At the DFT-PBEsol level, trigonal SrLaIr2Ga2 (P-3m1, no. 164) shows a ΔE_f of -0.6 eV/atom.
According to DFT-PBEsol, monoclinic Cd2Hg2ZnSe2S3 (Cm, no. 8) has a ΔE_f of -0.5 eV/atom.